DFT results

With PBEsol, we obtain for SrAgAs (space group P63/mmc) a density ρ of 6.22 g/cc and a DOS at the Fermi level of 0.00 per eV per atom.